Computed values

Mn substituting for Al at the coincidence interface of Al3Sc(111) with N-terminated WC-type TaN(0001), most stable site, one solute atom per 0.87 nm², matched at 1:4 surface cells, rotated by 0°, TaN strained by -1.6% and -1.6% by r2SCAN (remark: an idealized interface, with no sites tried inside the TaN) -> shortest Mn-N distance from the solute 2.11 Å, shortest Mn-Al distance from the solute 2.84 Å, shortest Mn-Sc distance from the solute 2.88 Å, Bader charge of the Mn solute 0.33 e, Hirshfeld magnetic moment of the Mn solute 3.56 μB, Voronoi volume of the Mn solute 13.1 Å³